Computed values

## MgNi2In4 (R-3m, no. 166)
r2SCAN results
Ni-3d N(EF) per eV per Ni atom: 0.47
In-5s N(EF) per eV per In atom: 0.063
In-5p N(EF) per eV per In atom: 0.43

## Ti8PtCu3 (P4/mmm)
r2SCAN results
Ti-3d N(EF) per eV per Ti atom: 0.36
Pt-5d N(EF) per eV per Pt atom: 0.29
Cu-3d N(EF) per eV per Cu atom: 0.057

## Sc5Zr3 (Cmmm)
r2SCAN results
Sc-3d N(EF) per eV per Sc atom: 0.91
Zr-4d N(EF) per eV per Zr atom: 1.26

## NaZn5 (P6/mmm)
r2SCAN results
Zn-3d N(EF) per eV per Zn atom: 0.005